{"formula": "monoclinic Au₂CuSn₄", "sg": "C2/m", "xc": "DFT (r2SCAN)", "volume [Å³ per atom]": 23}
{"formula": "Nb3V5", "sg": "Cmmm", "xc": "DFT (PBEsol)", "volume [Å³ per atom]": 15}
{"formula": "orthorhombic CdZnSSe", "sg": "Pmn2₁", "xc": "r2SCAN+D4", "volume [Å³ per atom]": 24}
{"formula": "orthorhombic ordered Ta₀.₇₅Nb₀.₂₅Se₂", "sg": "Imm2", "xc": "r2SCAN+D3(BJ)", "volume [Å³ per atom]": 22}
{"formula": "orthorhombic LuSeO₃Cl", "sg": "Pnma", "xc": "hybrid DFT (HSE06)", "volume [Å³ per atom]": 18}
{"formula": "monoclinic AlGa₃S₄I₄", "sg": "Cm", "xc": "HSE06+D3(BJ)", "volume [Å³ per atom]": 28}
{"formula": "hexagonal CaPtAs", "sg": "P-6m2", "xc": "MACE-MPA-0 (machine-learned potential)", "volume [Å³ per atom]": 22}
{"formula": "MnRuRhGe", "sg": "F-43m", "xc": "PET-OMat-S (machine-learned potential)", "volume [Å³ per atom]": 14}